crystal, system, method, remark, largest ∠O–Ge–O [deg]
gaseous GeMe(OMe)3⁻, "doublet, anion of: trimethoxy(methyl)germane", ωB97X-D3(BJ), the ion is at best metastable, 167